- SrIr₂Ga₃ (P6/mmm): r2SCAN meta-GGA bulk modulus B 121 GPa
- (103) Li₂MgGeTe₄ surface (I4̄): r2SCAN meta-GGA surface energy σ 0.39 J m⁻²
- Zr₃CdN (Pm3̄m): r2SCAN meta-GGA ΔE_f -0.90 eV atom⁻¹
- silicocarnotite-type Ca₃Y₂Si₃O₁₂: r2SCAN meta-GGA ΔE_f -3.45 eV atom⁻¹
- (010) orthorhombic dichromium boride surface: r2SCAN meta-GGA WF 3.95 eV; vs measured: Cr2B (Fddd): work function = 2.46 eV (extrapolated to 0 K from linear high-temperature dependence)
- La₃Ni₂Cu₃ (Cmcm): r2SCAN meta-GGA calculated bandgap 0.00 eV
- La₄Zn₃Bi₈ (I4̄2m): r²SCAN+rVV10 ρ_calc 9.15 g/cm3, energy relative to competing phases 22 meV/atom, E_coh per atom 3.51 eV atom⁻¹, Fermi-level density of states 0.27 per eV per atom
- LuBiO₃ (R3c): a learned potential, harmonic, on a structure that the potential relaxed and DFT didn't wavenumber of the lowest-lying q = 0 optical phonon computed with an ML potential (negative for an unstable mode) 73 cm⁻¹, ML-potential frequency of the top Gamma-point phonon excluding the LO shift 654 cm⁻¹, lowest cell-doubling zone-boundary phonon frequency (MLIP, imaginary modes shown as negative) 44 cm⁻¹, MLIP minimum phonon frequency ω_min (negative if imaginary, otherwise 0) 0 cm⁻¹, highest phonon wavenumber calculated with a machine-learning force field 654 cm⁻¹, mean phonon frequency ⟨ω⟩ (MLIP) 281 cm⁻¹
- (010) ZrBi surface (Cmcm): DFT-LDA WF 4.50 eV
- Ni2Te4I (R-3m): r²SCAN+rVV10 ΔE_f -0.23 eV atom⁻¹
- (103) HgZn₃S₄ surface (I4̄2m): r²SCAN+rVV10 surface energy σ 0.77 J m⁻²
- (100) aluminium surface: r2SCAN meta-GGA (remark: on (100)) r²SCAN barrier height E_b for dissociative chemisorption of gaseous H₂ 0.97 eV, H₂ dissociation TS energy (r2SCAN) 0.97 eV, dissociative chemisorption energy of H₂ with fragments on neighbouring sites at the r²SCAN level 0.12 eV